formula, symmetry, experiment, theory, result
K₂Ag₂GeSe₄, P2/c, K2Ag2GeSe4 (orthorhombic): band gap = 2.0 eV, r2SCAN+rVV10, calculated E_gap 1.45 eV
Mn₂IrPt, Fm3̄m, -, DFT-PBE, net spin moment 0.00 μB/atom